First-principles data

With SevenNet-l3i5 (machine-learned potential), we obtain for Ru2IrCo (#187) an elastic constant C44 of 74.23 GPa, a Poisson's ratio (Hill average) of 0.357, a longitudinal speed of sound in a polycrystal of 5.091 km/s, a transverse speed of sound in a polycrystal of 2.399 km/s and an elastic Debye temperature of 337.1 K.

Calculations on a (110)-oriented V5Al4 surface (#139) (film 18.4 angstroms in thickness) with DFT-LDA yield a work function of 4.47 eV.

With r²SCAN, we obtain for BaAgGaGe2 (I-4m2) a density of states within about 0.4 eV of the Fermi level of 0.263 states/eV per atom.

Calculations on Ca3NiIn3Ge2 (#189) with r2SCAN+rVV10 yield a volume of 22.0 Å³ per atom.

With r2SCAN+SOC, we obtain for Al_In in wurtzite InAs (#186) (substitution level 1/18) (remark: doubtful: it includes the strain energy of another functional's geometry) a substitution energy of -0.39 eV.

Calculations on a (10-11)-oriented La4ZnAl2 surface (#166) (film 13.4 angstroms in thickness) with HSE yield a work function of 3.00 eV.

Calculations on Si_In in ordered In0.5Ga0.5Sb (#21) (substitution level 1/8) with r²SCAN yield a density of states within about 0.4 eV of the Fermi level of 0.393 states/eV per atom.

With r2SCAN+D3(BJ), we obtain for a (110)-oriented Pd7Al3 surface (#12) (film 15.4 angstroms in thickness) (remark: doubtful: it includes the strain energy of another functional's geometry) a surface energy of 2.21 J/m².

With BLYP+D3, we obtain for the (100) surface of In2Se5 (I4/m) (7.3 Å film) an electron affinity of 3.67 eV.

Calculations on V_Sc (q = 0) (3-fold site) in Sc4N2Se3 (#12) (27 atoms per supercell) with HSE yield a theoretical gap between filled and empty levels of 0.550 eV, a net spin moment of the cell of 3 μB and a largest spin moment on one atom of 0.544 μB.

Calculations on Zr2B (R3m) with vdW-DF3-opt1 (remark: doubtful: it includes the strain energy of another functional's geometry) yield an energy of formation of -0.47 eV per atom.

With HSE, we obtain for Au3Cu (#194) a theoretical band gap of 0.00 eV. Measurements on Au3Cu (ordered L1_2, Pm-3m) find a band gap of 0 eV (metallic, no gap).

With PET-MAD-S 1.6 (machine-learned potential), we obtain for Li5Cu (#38) a volume of 16.6 Å³ per atom.

With DFT-LDA, we obtain for Sb_S (site 4 of 8) in WMo2VS8 (#156) (substitution level 1/24) a density of states within about 0.4 eV of the Fermi level of 0.231 states/eV per atom, a net spin moment of the cell of 0.004 μB and a largest spin moment on one atom of 0.001 μB.

Calculations on V_W (q = 0) (site 3 of 3) in W3Si5C8 (#8) (32 atoms per supercell) with vdW-DF yield a density of states within about 0.4 eV of the Fermi level of 0.181 states/eV per atom.

Calculations on a sheet of ZrPtSSe3 (#6) (layer count 3) with r2SCAN+D3(BJ)-ATM (remark: doubtful) yield a mean electron mass of 0.58 electron masses.